We ran rev-vdW-DF2 with spin-orbit coupling on monolayer ZrS2 on a polar monolayer of CuGaP2Se6 (√3×√3 on 1×1 cells, rotated by 30°, the polar layer strained to fit, the polar layer's dipole away from ZrS2, which lies on its side without the Cu) (remark: not checked against measurements) and found that its E_VBM(ZrS2) − E_VBM(polar layer) is -0.656 eV, its valence band edge Ev of ZrS2 referenced to the vacuum level beneath the polar layer is -6.133 eV, its CBM offset ΔE_CBM of ZrS2 referenced to the polar layer is -0.350 eV and its EC of ZrS2 relative to E_vac on the polar-layer side of the stack is -5.053 eV.